At the ωB97M-V//ωB97X-D3(BJ) level, the vapor-phase conversion of TiBr$_{4}$ and SiH$_{2}$Cl$_{2}$ into TiBr$_{3}$Cl and SiH$_{2}$BrCl by exchange of ligands shows an Eckart tunneling correction factor for the highest transition state at 100 °C of 1, an Eckart tunneling correction factor for the highest transition state at 200 °C of 1, an Eckart tunneling correction factor for the highest transition state at 300 °C of 1 and an Eckart tunneling correction factor for the highest transition state at 400 °C of 1.

According to r2SCAN, an O atom (bonded to 2 Ga and 1 Zn; 3.58 Å from the defect) at interstitial H (charge -1; as H on metal; nearest metals Ga at 1.6 Å, Ga at 2.5 Å, Ga at 2.8 Å, Ga at 3.0 Å and Ga at 3.3 Å) in amorphous oxide of Ga and Zn in the atomic ratio 5:1 (remark: not checked against measurements; a learned potential made the glass; usually not the lowest form at this charge; without the cell's charged background, about 0.2 eV higher per unit of positive charge; with the core hole its sign may differ) has an initial-state O 1s core-level binding energy shift relative to the O average in the defect-free film of 0.53 eV and an initial-state chemical shift of the O 1s XPS binding energy from the same atom's defect-free value of 0.15 eV.

At the ωB97M-V//ωB97X-D3(BJ) level, gaseous Mo(O2CH)3 (name: tris(formato)molybdenum) shows a ground-state spin multiplicity (2S + 1) of 4.

At the HSE06 level, amorphous indium zinc oxide (2:1 In:Zn) with one O replaced by N (O site, d(In–O) = 2.04, 2.05, 2.11 Å in the defect-free cell) (remark: a learned potential made the glass; not checked against measurements, and a related check on crystals missed; a single hole may be bound too weakly; one site in one model; includes a lasting rearrangement of the glass) shows an effective Hubbard correlation energy U of the defect of 0.21 eV.

At the PBEsol on r2SCAN geometries level, substitutional Ni on the Ti site at the maximum of the generalized stacking fault energy (GSFE) curve for 1/2[1$\bar{1}$0] slip on the (110) plane in TiN (Fm$\bar{3}$m, cubic) (remark: not checked against measurements; the reference site may not be converged; the guest's magnetic state differs between sites) shows a segregation energy at the site closest to the fault plane (negative = bound) of -1.120 eV.

At the optB88-vdW//r2SCAN+rVV10 level, the reaction O-H* + HfCl4 → O-HfCl3* + HCl on a-InGaZnO$_{4}$ slab with 6.9 surface OH per nm² (1.16 nm² supercell) (remark: r2SCAN+rVV10 missed its lab check on barriers; one patch of a glass that a learned potential made; the slab has a lower form) shows a saddle-point energy relative to the isolated reactants of -1.66 eV.

According to r2SCAN, columnar-ordered Sc-substituted wurtzite AlN (Sc on 50% of cation sites, filled columns parallel to the c axis) (unstressed, Al$_{24}$Sc$_{24}$N$_{48}$ simulation cell, collective (uniform) polarization switching through a layered hexagonal intermediate structure) (remark: the same calculation in r2SCAN+rVV10 missed its lab check; real films switch at far lower fields) has an E$_{c}$,int from the path's maximum slope, forward direction of 8.0 MV/cm and a backward intrinsic coercive field (maximum-slope estimate from the switching path) of 8.0 MV/cm.

According to HSE06 on r2SCAN geometries, an In atom (bonded to 5 O at 2.09 to 2.25 Å) in In-Ga-Zn oxide (amorphous, 10:1:1 metal atomic ratio) (sample 4, generated by quenching, no defect introduced) (remark: such values missed their lab check, which had only other elements; a learned potential made the glass) has a ¹¹⁵In NMR quadrupolar coupling parameter C_Q of 363 MHz.

At the r2SCAN+rVV10 level, wurtzite-type AlN with yttrium substituted on 33.3% of the cation sites ((0001) epitaxial film, -1% biaxial strain, alloy modeled by one Al$_{32}$Y$_{16}$N$_{48}$ SQS) (remark: not checked against measurements) shows a piezoelectrically stiffened longitudinal sound velocity along the c axis of 8.10 km/s.

According to LAK on r2SCAN geometries, a Ga atom (bonded to 5 O at 1.88 to 1.98 Å) in In-Ga-Zn oxide (amorphous, 2:2:1 metal atomic ratio) (sample 3, generated by quenching, no defect introduced) (remark: such values missed their lab check; a learned potential made the glass) has a ⁷¹Ga quadrupolar coupling constant C_Q of -8.1 MHz.

At the transition-state theory with Eckart tunneling on r2SCAN-D4//ωB97X-D3(BJ) level, the gas-phase reaction MoOCl4 + Si(OCH3)(OSiH3)3 → MoO(OSi(OSiH3)3)Cl3 + CH3Cl (second reactant: a molecular model of a methoxy group; surface modeled: silica) (remark: not checked against measurements) shows a base-10 logarithm of the limiting high-pressure rate constant k$_{∞}$ in cm³ molecule⁻¹ s⁻¹ at 100 °C of -41.3, a base-10 logarithm of the limiting high-pressure rate constant k$_{∞}$ in cm³ molecule⁻¹ s⁻¹ at 200 °C of -36.1, a base-10 logarithm of the limiting high-pressure rate constant k$_{∞}$ in cm³ molecule⁻¹ s⁻¹ at 300 °C of -32.6 and a base-10 logarithm of the limiting high-pressure rate constant k$_{∞}$ in cm³ molecule⁻¹ s⁻¹ at 400 °C of -30.1.

According to r2SCAN, an O interstitial defect paired with a substitutional N dopant in c-Si (charge -1, C1 symmetry, local vibrational mode: the 2nd highest of 4) has a fraction of the mode's kinetic energy localized on the defect's N atom of 0.77, a fraction of the mode's kinetic energy on a Si atom 1.62 Å from the defect's O atom of 0.12, a fraction of the mode's kinetic energy on a Si atom 1.80 Å from the defect's N atom of 0.09 and an angle of the mode eigenvector to a ⟨110⟩ axis at the defect's nitrogen atom of 3 deg.

At the r2SCAN+rVV10//rev-vdW-DF2 level, the reaction H2* + Cl* → HCl* + H* on Si-terminated TiSi(210) (axes b < c < a) (remark: the same calculation in rev-vdW-DF2 missed its lab check) shows an activation energy relative to the separately adsorbed reactants of 1.40 eV.

According to transition-state theory on rev-vdW-DF2//r2SCAN+rVV10, the reaction [C5H4N]* + Mo(PhEt)2 → [C5H4N]Mo(PhEt)* + PhEt (Mo(PhEt)2 = bis(ethylbenzene)molybdenum) at a full inhibitor layer of pyridine (bound by pyridine → C5H4N* + ½ H2; 4.6 per nm²) on bare molybdenum(110) (supercell area 1.54 nm², p$_{gas}$ = 10 Pa) (remark: not checked against measurements; a structure isn't fully relaxed; from a constrained structure, not a true saddle; with estimated vibrations) has a lg(r$_{net}$ / s⁻¹) per site, competing pathways excluded, T = 150 °C of -29.3, a lg(r$_{net}$ / s⁻¹) per site, competing pathways excluded, T = 250 °C of -24.2 and a lg(r$_{net}$ / s⁻¹) per site, competing pathways excluded, T = 350 °C of -20.6.

According to ωB97X-D3(BJ), gaseous TiBr2 (name: titanium dibromide) has a harmonic frequency 1 of 4 (lowest to highest) of 27 cm^-1, a harmonic frequency 2 of 4 (lowest to highest) of 29 cm^-1, a harmonic frequency 3 of 4 (lowest to highest) of 206 cm^-1 and a harmonic frequency 4 of 4 (lowest to highest) of 403 cm^-1.

At the ωB97M-V//ωB97X-D3(BJ) level, the gas-phase unimolecular decomposition of the OsF$_{6}$ cation to OsF$_{5}$ + F⁺ (remark: not checked against measurements) shows a ΔE$_{diss}$(0 K) of 8.18 eV.

At the rev-vdW-DF2 level, the splitting of surface-bound CH$_{2}$NH into surface-bound CHNH and one hydrogen adatom on the silicon/titanium-terminated (131) face of C54 TiSi$_{2}$ (a-axis shortest, c-axis longest) shows a TS C···H distance (bond cleavage) of 1.68 Å, a rigid-slab imaginary frequency at the first-order saddle point, given as a positive number of 888 cm^-1, a net charge on the adsorbate at the saddle point (Bader partitioning) of -1.44 e and a ΔZPE‡ (forward) of -0.17 eV.

According to ωB97M-V/SMD//B3LYP-D4, the third intermediate in the aqueous cleavage of the Si-N bond of Si(NH2)3-N(CH3)SiH3 (a cluster model of SiCN) by acid hydrolysis with H3O⁺ (3 further explicit waters, etchant at 1 mol/L, associative path; at this point: adduct) has a Si-N WBO (bond to leaving group) of 0.71, an IAO charge on the central Si atom of 1.74 e, a leaving N atom charge (IAO) of -1.03 e and a WBI(Si–O, new bond) of 0.76.

According to transition-state theory on ωB97M-V//r2SCAN+rVV10, the reaction O-H* + AlMe3 → O-AlMe2* + CH4 (AlMe3 = trimethylaluminium) on amorphous Al2O3 with 7.2 OH per nm² (1.11 nm² cell, gas at 10 Pa) (remark: r2SCAN+rVV10 missed its lab check on sticking probabilities; a lower path may exist; one patch of a glass that a learned potential made; the slab has a lower form) has a log10 of the reverse rate constant in s⁻¹ at 250 °C of -9.0 and a decadic logarithm of the reaction probability per incident molecule at 250 °C of 0.0.

At the CCSD(T)//ωB97X-D3(BJ) level, the reaction Cr(OH)(g) + e⁻ → Cr⁺(g) + OH(g) + 2e⁻ (remark: not checked against measurements) shows an E$_{th}$ (thermochemical, 0 K) of 10.54 eV.

According to HSE06 on r2SCAN+rVV10 geometries, polar orthorhombic (space group No. 29) HfO$_{2}$ co-substituted with Gd (6.25% of cation sites) and Sc (6.25% of cation sites) plus compensating O-site vacancies (3.12% of O sites) (stress-free, one Hf$_{28}$Gd$_{2}$Sc$_{2}$O$_{62}$ SQS, most favourable unconstrained ferroelectric reversal path identified in a cell of 32 f.u.) (remark: not checked against measurements) has a ferroelectric switching energy barrier of 36.2 meV per formula unit.

According to rev-vdW-DF2, the reaction CHCHCH2O* + O* → CCHCH2O* + OH* on Co(0001) (remark: not checked against measurements) has a ΔE$_{rxn}$ (species adsorbed separately) of 0.02 eV.

According to ωB97M-V//r2SCAN+rVV10, adsorption structure of WF$_{6}$ on bare, non-hydroxylated m-HfO$_{2}$(001) (not dissociated, surface concentration 0.95E14 cm-2) (remark: not checked against measurements; the surface is metastable, as it has a lower form; at best metastable, as a reacted form is lower in r2SCAN+rVV10; a bond of the surface opens) has a ΔE$_{ads}$ (negative means binding) of -3.79 eV.

According to HSE06+D3(BJ)//r2SCAN+rVV10, a single Ir adatom on β-Si3N4(0001) with 6.0 Si-H and 6.0 NH per nm² (surface reaction allowed) (remark: the same calculation in r2SCAN+rVV10 missed its lab check; it reacts with the surface, and a lower structure may well be missing) has an energy required to remove the adatom from the surface to vacuum as a free atom of 3.98 eV.

According to r2SCAN+rVV10, a free-standing (010) slab of polar orthorhombic (Pca21) Hf$_{0.5}$Zr$_{0.5}$O$_{2}$ with 6 cation layers (P ∥ c, alternating Hf/Zr planes, unpassivated) (remark: not checked against measurements) has a layer-resolved ECoN averaged over both slab faces, cation layer 1 from the surface of 5.4, a layer-resolved ECoN averaged over both slab faces, cation layer 2 from the surface of 6.8 and a layer-resolved ECoN averaged over both slab faces, cation layer 3 from the surface of 6.9.

According to B2GP-PLYP-D3(BJ)//ωB97X-D3(BJ), the gas-phase dissociative ionization e⁻ + SbMe2(SMe) → SbMe(SMe)⁺ + CH3 + 2 e⁻ (remark: not checked against measurements) has an E$_{th}$ (thermochemical, 0 K) of 9.29 eV.

According to PBE0-D3(BJ)/SMD//B3LYP-D4 with no outer waters, the aqueous conversion of [Ru(C2H3O2)2(H2O)4]⁺ (octahedral, doublet, ligand bound by 2 carboxyl O) to [Ru(C2H3O2)(C2H4O2)(OH)(H2O)3]⁺ (octahedral, doublet, ligand bound by 2 carboxyl O, protonated at carboxyl O) (balanced by liquid water; ligand, in any protonation state: acetate) (remark: not checked against measurements) has a Gibbs energy change under standard-state conditions at 25 °C of 0.9 kJ mol⁻¹.

At the RPBE on rescaled r2SCAN geometries (VASP) level, B interstitial at the (111) intrinsic stacking fault in Ru (Fm$\bar{3}$m, cubic) (vs. its ground-state site in the bulk crystal) (remark: not checked against measurements) shows a relative energy of the site adjacent to 6 ruthenium atoms at a distance of 2.3 Å from the middle of the fault of 0.852 eV and a relative energy of the site adjacent to 6 ruthenium atoms at a distance of 4.3 Å from the middle of the fault of 0.071 eV.

According to r2SCAN with HSE06 band edges, interstitial W in zinc-blende CdS (F-43m) (with the pure elements as reservoirs) (remark: a lower state may be missing; not checked against measurements) has a formation energy ΔE$_{f}$ with the Fermi level at the center of the bandgap of 4.02 eV and a favoured charge state with the Fermi energy at the middle of the band gap of 2 e.

According to LDA, Sn-doped, O-deficient polar orthorhombic Pca2_1 HfO$_{2}$ with Sn on 3.12% of cation sites and uncompensated vacancies on 1.56% of O sites (zero pressure, single Hf$_{31}$SnO$_{63}$ SQS realization, uniform (no nucleation or domain walls) switching via Pbcm with through-plane O displacement past the cations) (remark: not checked against measurements) has a ferroelectric switching energy barrier of 154.3 meV per formula unit, an energy of the switched state relative to the initial state, with the dopant sites unchanged of -0.1 meV per formula unit and a spontaneous polarization P$_{s}$ (half the switched charge along c) of 66.7 μC/cm2.

According to HSE06, a vacancy on the O sublattice in wurtzite ZnO (q = +1, S = 1/2, approximately C_3v symmetry) (remark: this charge is never the stable one) has a net unpaired spin on all oxygen atoms combined of 0.34 electrons and a net unpaired spin on all zinc atoms combined of 0.66 electrons.

According to DD-PBE0 on HSE06 geometries, a H interstitial defect paired with C on the Si site in 4H-SiC (4H polytype, charge 0, spin 1/2, on the hexagonal site of Si, about Cs symmetry, nucleus: Si with 4 C at 1.88 to 2.00 Å, 3.19 Å from the atom with the most spin) has a ∫(ρ↑ − ρ↓) dV over the atom's Voronoi cell of 0.038 electrons.